First-principles data

1. Al$_4$Ca [I4/mmm, no. 139]: LAK DOS within ~0.2 eV of E$_F$ 0.256 states/eV per atom
2. Hf$_2$Se$_2$Te$_4$Zr [P3m1, no. 156]: HSE06+D3(BJ) V/N 26.7 Å3/atom
3. Au$_2$Cs$_3$I [Immm, no. 71], -3% [001] uniaxial strain: HSE06 lowest zone-centre optic mode frequency (negative when imaginary) 26.17 cm⁻¹
4. NaO$_2$Rb [Imm2, no. 44]: r2SCAN (remark: doubtful) orientationally averaged effective hole mass (harmonic average) 7.055 mₑ
5. NaO$_2$RbZn [C2/c, no. 15]: PBEsol static relative permittivity 12.4
6. SrCaNI [R-3m]: LDA CBM effective mass 0.49 mₑ
7. BeCd$_2$SeTe$_2$ [Imm2, no. 44]: r2SCAN crystallographic density D$_x$ 5.504 g cm⁻³, average nearest-neighbour interatomic distance 2.589 Å, unit cell dimension a 4.244 Å, b lattice parameter 4.301 Å, lattice parameter c 18.77 Å, average nearest-neighbor distance at the 4-coordinate Be site 2.446 Å
8. Ge$_6$HfTaTi [P2, no. 3], at p = 1.5 GPa: r2SCAN unit cell dimension a 4.960 Å, b lattice parameter 6.832 Å, lattice parameter c 4.970 Å, crystallographic density D$_x$ 9.574 g cm⁻³, average nearest-neighbour interatomic distance 2.667 Å, shortest Ta–neighbor distance in the first coordination shell 2.686 Å